According to DFT-PBEsol, hexagonal ordered Hg0.5Zn0.5Te [P6_3mc] has a calculated occupied-unoccupied gap of 0.000 eV.
At the DFT-PBEsol level, Mn substituting for In in In2Si2O7 [C2/m] (1 in 6) shows a net spin magnetic moment per cell of 4 Bohr magnetons and a largest atomic spin magnetic moment of 3.373 Bohr magnetons.
At the DFT-HSE06 level, the (11-20) surface of rhombohedral Ba2AuO2Br [R-3m] (4.3 Å film) shows an ionization energy of 4.30 eV.
According to WC, the (110) surface of anatase titanium(IV) oxide [I4_1/amd] (5.3 Å film) has an E_vac − E_CBM of 4.40 eV. In the lab, TiO2 (anatase, I41/amd) shows an electron affinity of 3.9 eV.
At the DFT-HSE06 level, a Pd-for-Au substitution (next to 8 Au and 4 Cu) in tetragonal Au4Cu [I4/mmm] (1 in 20) (remark: doubtful: the k-mesh, or the interpolation on it, may be too coarse) shows a near-Fermi-level density of states (DOS, window half-width ≈ 0.4 eV) of 0.213 states/eV per atom.
According to SOGGA, Hf substituting for Sr in SrRuRhP2 [I-4m2] (1 in 5) (remark: doubtful: it includes the strain energy of another functional's geometry) has an energy of substitution of 1.80 eV.
According to DFT (LDA), In2Ga2AsSb3 [Amm2] has a calculated occupied-unoccupied gap of 0.000 eV.
At the PBEsol+SOC level, the (100) surface of Ti3Au4Al [I4/mmm] (4.4 Å film) shows a near-Fermi-level density of states (DOS, window half-width ≈ 0.2 eV) of 0.901 states/eV per atom, a largest atomic spin magnetic moment of 0.918 Bohr magnetons and a largest single-atom μ_orb (magnitude) of 0.013 Bohr magnetons.
At the WC level, a P-for-C substitution (site 4 of 5) in trigonal NbWSi3C5 [P3m1] (1 in 20) shows a near-Fermi-level density of states (DOS, window half-width ≈ 0.4 eV) of 0.346 states/eV per atom.
According to DFT-r2SCAN, an Al-for-Zn substitution (site 2 of 2) in orthorhombic PtCu3Zn4 [Pmma] (1 in 16) has an energy of substitution of -0.52 eV.
According to DFT-HSE06, a neutral Se vacancy defect (site 1 of 3) in triclinic ZnGa2SSe3 [P1] (35-atom cell, from the pure elements) (remark: doubtful: it includes the strain energy of another functional's geometry) has a defect formation energy of 2.68 eV.
According to rev-vdW-DF2, a Sb-for-Te substitution (site 5 of 6) in trigonal WMo3S2Te6 [P3m1] (1 in 18) has a calculated occupied-unoccupied gap of 0.000 eV.